Simulation summary

Ru-Ni-Cu compound RuNi2Cu (P-6m2), -2.25% uniaxial strain along [1-100] / DFT-PBEsol / density of states within about 0.2 eV of the Fermi energy: 1.093 states/eV per atom / average Fermi velocity: 3.141 10⁵ m/s / direction-averaged Drude plasma frequency: 6.079 eV / direction-averaged ρλ: 6.291 10⁻¹⁶ Ω m² / E_strained − E_unstrained: 4.733 meV atom⁻¹ / tension-positive uniaxial stress: -6.070 GPa
Hf-Zn-Sn compound Hf2Zn2Sn (Cmmm) / PET-OMat-S (machine-learned potential) / enthalpy of formation: -0.23 eV/atom
sodium indium oxide Na5InO4 (P2/m) / DFT-PBEsol / theoretical min. direct gap: 1.424 eV
lanthanum carbide La2C (P-3m1), on the lattice of Y2C / DFT-r2SCAN / ρλ figure of merit for basal-plane transport: 50.12 10⁻¹⁶ Ω m² / c-axis resistivity scaling figure of merit (ρ0λ): 38.66 10⁻¹⁶ Ω m²
indium gallium aluminum phosphide InGa2Al3P6 (P3m1) / DFT-r2SCAN / unit cell dimension a: 3.905 Å / c lattice constant: 19.34 Å / mass density: 3.389 g/cc / average nearest-neighbor distance: 2.383 Å
CuTlTe2 (I-42d) / DFT (LDA) / enthalpy of formation: -0.09 eV/atom [experiment: CuTlTe2 (phase not stated): formation enthalpy = -72.6 kJ/mol (298 K, EMF)]
Ag2CdSiO4 (I-42m), on the lattice of Ag2ZnSiO4 / DFT-HSE06 / theoretical min. direct gap: 2.168 eV
magnesium lanthanum copper phosphide MgLaCuP2 (P3m1), -2.4% biaxial strain in the (11-20) plane / DFT-r2SCAN / static k value: 18.9
ordered Zn0.5Hg0.5Te (P3m1) / DFT-HSE06 / mass density: 6.726 g/cc / average nearest-neighbor distance: 2.726 Å / unit cell dimension a: 4.483 Å / c lattice constant: 14.78 Å / mean bond length between the Te site and its 4 nearest neighbours: 2.756 Å
PdNi2Zn3 (P4/mmm) / DFT-HSE06 / atomic volume: 12.6 Å³ per atom
rubidium palladium fluoride Rb2PdF6 (P-3m1) / DFT-PBEsol / Hill-averaged shear modulus GH: 10.75 GPa / isotropic Young's modulus in the Voigt–Reuss–Hill (VRH) scheme: 27.91 GPa / elastic constant C11: 49.41 GPa / elastic constant C12: 17.72 GPa / elastic constant C13: 12.47 GPa
Al-Zr-Zn compound AlZrZn2 (Amm2) / PET-OMAD-S (machine-learned potential) / lowest zone-center optical phonon frequency (negative if imaginary): 54.97 cm⁻¹
ZnPb3O4 (Pmm2) / DFT-r2SCAN (remark: doubtful) / orientationally averaged effective hole mass (harmonic average): 1.433 m0
Lu2ZnC (P63/mmc), on the lattice of Sc2ZnC / DFT-HSE06 / theoretical energy gap: 0.00 eV
Pt-Ag compound Pt3Ag2 (P-3m1) / DFT (LDA) / atomic volume: 15.2 Å³ per atom
calcium titanium oxide CaTiO3 (R3c) / GW (G0W0@HSE06) / theoretical energy gap: 4.99 eV [experiment: CaTiO3 (Pnma): band gap = 3.5 eV (approximate value)]
ordered Ge0.2Si0.8C (I-4) / GFN1-xTB (tight binding) / atomic volume: 11.5 Å³ per atom
Zn2Ga2O5 (R3m) / r2SCAN+D3(BJ) / theoretical min. direct gap: 1.764 eV
SrCaSn2TeS3 (Pm) / r2SCAN+rVV10 / atomic volume: 28.0 Å³ per atom
Cu5NiSn2 (I4/mmm) / DFT-PBEsol / enthalpy of formation: -0.02 eV/atom
Fe-Au compound FeAu5 (Cmmm), on the lattice of PdAu5 / DFT-PBEsol / density of states within about 0.2 eV of the Fermi energy: 0.888 states/eV per atom / DOS spin polarization near EF: -68.76 % / max. atomic spin moment ms: 3.178 Bohr magnetons
ScGe2InSeS4 (Cm) / MACE-MPA-0 (machine-learned potential) / enthalpy of formation: -0.69 eV/atom
scandium zirconium mercury nitride ScZr2HgN (P4/mmm) / DFT-PBEsol / density of states within about 0.2 eV of the Fermi energy: 0.574 states/eV per atom / Hill-averaged shear modulus GH: 84.06 GPa / isotropic Young's modulus in the Voigt–Reuss–Hill (VRH) scheme: 212.0 GPa / elastic constant C11: 294.2 GPa / elastic constant C12: 93.39 GPa / elastic constant C13: 76.60 GPa
Rb2MoOBr5 (I4mm), on the lattice of Cs2MoOBr5 / MACE-MPA-0 (machine-learned potential) (remark: without LO-TO splitting) / highest phonon wavenumber at q = 0 (without LO–TO splitting): 892 cm⁻¹